First-principles data

[r2SCAN+rVV10] densified amorphous SiO2, reaction Si-O + NH3 → Si-NH2 + H-O of one molecule with one Si-O bond, at one 1.62 Å bond picked as typical, with the attacked Si bonded to 4 O, and the leaving O to 2 Si at an angle of 137° to the bond, in the product (remark: the glass is a bond-switching model; other bonds change too; the attacked bond doesn't fully break): distance from the attacked Si to the leaving O = 1.96 Å, distance from the attacked Si to the molecule's N = 1.82 Å, distance from the molecule's N to the transferred H = 3.13 Å, distance from the leaving O to the transferred H = 0.97 Å
[r2SCAN+rVV10] amorphous SiOCN with 11% H (modelled as Si40O40N18C10H14), reaction Si-O + HBr → Si-Br + H-O of one molecule with one Si-O bond, at one 1.61 Å bond picked as typical, with the attacked Si bonded to 2 O, 1 N and 1 C, and the leaving O to 2 Si at an angle of 152° to the bond, in the product (remark: the glass is a bond-switching model; the attacked bond doesn't fully break): distance from the attacked Si to the leaving O = 1.74 Å, distance from the attacked Si to the molecule's Br = 2.61 Å, distance from the molecule's Br to the transferred H = 4.01 Å, distance from the leaving O to the transferred H = 1.02 Å
[r2SCAN+rVV10] amorphous La2Si2O7, reaction Si-O + H2 → Si-H + H-O of one molecule with one Si-O bond, at one 1.61 Å bond picked as typical, with the attacked Si bonded to 4 O, and the leaving O to 1 Si and 2 La at angles of 95° and 139° to the bond, in the product (remark: a learned potential made the glass; other bonds change too; the attacked bond doesn't fully break): distance from the attacked Si to the leaving O = 1.85 Å, distance from the attacked Si to the molecule's attacking H = 1.53 Å, distance from the molecule's attacking H to the transferred H = 3.06 Å, distance from the leaving O to the transferred H = 1.00 Å
[r2SCAN+rVV10] CH2-bridged OSG (SiCOH) with CH2 at 25% of the bridging sites (modeled as Si32C16O48H32), reaction Si-O + H2S → Si-SH + H-O of one molecule with one Si-O bond, in the TS for cleavage of one 1.64 Å bond selected for a low saddle-point energy, between the attacked Si (bonded to 3 O, 1 C) and the leaving O (bonded to 2 Si, bond angle 135°) (remark: the glass is a bond-switching model): distance from the attacked Si to the leaving O = 1.97 Å, distance from the attacked Si to the molecule's S = 2.46 Å, distance from the molecule's S to the transferred H = 2.00 Å, distance from the leaving O to the transferred H = 1.01 Å